First-principles data

| formula | system | theory | remark | mean polar displacement of Ti along a [Å] | mean polar displacement of Ti along b [Å] | mean polar displacement of Ti along c [Å] |
|---|---|---|---|---|---|---|
| a (111) superlattice of perovskite SrTiO3 and BaZrO3 | 2 and 2 cation planes in turn, stress-free, space group P1, pseudocubic axes a ≤ b ≤ c | r²SCAN+rVV10 | not checked against measurements; functionals disagree on how polar it is; omits the quantum motion that keeps real SrTiO3 non-polar | 0.006 | 0.005 | 0.007 |